Simulation summary

compound; symmetry; functional; density [g/cm³]; mean distance to the nearest neighbour [Å]; lattice constant a [Å]; lattice constant c [Å]; mean distance from the Ni site to its 8 nearest neighbours [Å]
InNiAu2Co; P3m1; PBEsol; 12.43; 2.548; 4.247; 5.357; 2.748